crystal & space group & theory & volume [Å³ per atom] \\
\hline
La₂IrSi₃ & No. 191 & PBE & 21.7 \\